formula; space group; functional; unit-cell edge length a [angstrom]; b [angstrom]; cell parameter along the c axis [angstrom]
ordered Si₀.₅Ge₀.₅; C2/m; PBE; 13.15; 3.970; 11.22